DFT results

* amorphous In-Ga-Zn-O (In:Ga:Zn = 10:1:1), In atom (bonded to 5 O; 2.26 Å from the defect) at an O vacancy with one H 3.6 Å away (charge -1; as H on metal; the missing O was bonded to 3 In and 1 Zn; the metals nearest to the vacant site are In at 1.7 Å, In at 2.0 Å, In at 2.3 Å, In at 3.5 Å and In at 3.9 Å): LAK on r2SCAN geometries (remark: such values missed their lab check, which had only other elements; a learned potential made the glass; it may ionize in a larger cell; metals trap two of the electrons, and in HSE06 such forms are almost never as stable as charge +1) quadrupole coupling C_Q of ¹¹⁵In 292 MHz
* amorphous In-Zn-O with In:Zn = 2:1, In atom (bonded to 6 O at 2.09 to 2.34 Å), non-defective cell, melt-quench realization 6: r2SCAN with semicore states (remark: such values missed their lab check, which had only other elements; a learned potential made the glass) quadrupole coupling C_Q of ¹¹⁵In -159 MHz